formula; case; functional; remark; activation barrier from the separately adsorbed reactants [eV]
the reaction Rh(EtCp)(cod)* + O* → Rh(EtCp)* + cyclo[CH(O)CH2CH2CHCHCH2CH2CH]* on Rh(211); cod: 1,5-cyclooctadiene; r2SCAN+rVV10//rev-vdW-DF2; "the same calculation in rev-vdW-DF2 missed its lab check; an adsorbate's ring lies on the surface, and has nearly left its metal; the barrier may be far too high, as the path may not begin at the reactant's lowest pose; only an estimate, as no saddle converged; the slab's lower magnetic state isn't used"; 2.08
surface reaction MoBr₄(ads) + Al(ads) → MoBr₃(ads) + AlBr(ads) on Mo(110) bearing 14.3 preadsorbed Al per nm²; 1.12 nm² of surface per periodic cell; optB88-vdW//rev-vdW-DF2; "the same calculation in rev-vdW-DF2 missed its lab check on clean surfaces' barriers; it may split as it lands"; 0.33
reaction Ir(CH₂CHCH₂)₂* + O* → Ir(CH₂CHCH₂)(CH₂CCH₂)* + OH* on the Ir(111) surface; -; rev-vdW-DF2; this method missed its lab check; 1.17